Calculated properties

Compound; Symmetry; Case; Theory; Result
NiSn₃Sr; I4mm; Ca replacing Sr, site fraction 1/5; DFT (r2SCAN); "lattice parameter along the a axis 4.729 Å; c lattice constant 10.91 Å; average distance from the impurity site to the 17 nearest atoms 3.595 Å; change in average atomic volume -0.653 %"
GaInSSe₂; R3m; -; r²SCAN+D3(BJ); "lattice parameter along the a axis 3.875 Å; c lattice constant 28.16 Å; theoretical density 5.096 g cm⁻³; mean nearest-neighbour (NN) spacing 2.436 Å; mean interlayer d-spacing 9.385 Å"